Y5Ge2O12 (C2/m) was studied in DFT (r2SCAN), where its a equals 12.23 Å, its length of lattice vector b equals 5.726 Å and its lattice constant c equals 7.202 Å.